Formula & System & Functional & Remark & Pd 3d5/2 core-level binding energy (CLBE, Fermi-level reference, aligned to one measured peak) [eV] & Pd 3d5/2 CLS relative to the substrate component [eV] & Initial-state Pd 3d5/2 chemical shift referenced to the substrate signal [eV] & Pd 3d5/2 final-state shift vs. the substrate line [eV] \\
\hline
bare (111)-oriented palladium surface & surface Pd atom (bonded to 9 Pd, and to F of the adsorbate; level with the adsorbate-free surface's top heavy atom; one of 6 alike) beside reacted XeF2 (split into Xe (on Pd) and 2 × F (on Pd)), 0.95 nm⁻² coverage & r2SCAN ΔSCF on r2SCAN+rVV10 geometries & its lab check passed, but had no case like this; other products may be lower & 334.81 & -0.28 & -0.25 & -0.03 \\